[r2SCAN] O2SeSm2 [P-3m1]: theoretical density = 7.31 g cm⁻³, E_hull (compound itself excluded from the hull) = -114 meV/atom
[PBE] F11Gd3Na2 [P1]: theoretical density = 5.24 g cm⁻³, E_hull (compound itself excluded from the hull) = 21 meV/atom, energy of cohesion = 5.34 eV atom⁻¹
[r2SCAN] BaMoN2 [P4/nmm]: theoretical density = 6.56 g cm⁻³, energy of cohesion = 4.98 eV atom⁻¹, DOS at EF = 0.51 per eV per atom
[r2SCAN] Cs2HNiO5P [P21/m]: theoretical density = 3.74 g cm⁻³, energy of cohesion = 4.51 eV atom⁻¹
[r2SCAN+U] CrO3Ti [P2/m]: theoretical density = 4.51 g cm⁻³, E_hull (compound itself excluded from the hull) = 62 meV/atom
[r2SCAN] AsKLi6S2 [R-3m]: theoretical density = 2.18 g cm⁻³, E_hull (compound itself excluded from the hull) = 50 meV/atom, energy of cohesion = 3.07 eV atom⁻¹
[r2SCAN+D4] AsLiSSe [Cc]: theoretical density = 3.89 g cm⁻³, E_hull (compound itself excluded from the hull) = -4 meV/atom
[r2SCAN+D4] Au4Br3Cl [Cmm2]: theoretical density = 8.12 g cm⁻³, E_hull (compound itself excluded from the hull) = 4 meV/atom